- barium lutetium zinc oxide (BaLu₂ZnO₅) [Pnma, No. 62]: r2SCAN bulk modulus 146 GPa